{"compound": "Ni₂Co₄Ru", "space_group": "#107", "system": "neutral v(Co) (next to 4 Co, 4 Ni and 4 Ru), supercell size: 35 atoms", "method": "GGA-PBEsol", "D(E) averaged from about 0.4 eV below to about 0.4 eV above E_F [states/eV per atom]": 1.321, "spin polarisation near the Fermi level [%]": -41.10, "total spin magnetic moment of the cell [Bohr magnetons]": 33.79, "largest atomic spin magnetic moment [Bohr magnetons]": 1.720}
{"compound": "Fe13Ge3", "space_group": "Pm-3m", "system": "Mn substituting for Ge, 1 in 6", "method": "MS1", "D(E) averaged from about 0.4 eV below to about 0.4 eV above E_F [states/eV per atom]": 0.764, "spin polarisation near the Fermi level [%]": -16.17, "total spin magnetic moment of the cell [Bohr magnetons]": 56.91, "largest atomic spin magnetic moment [Bohr magnetons]": 2.501}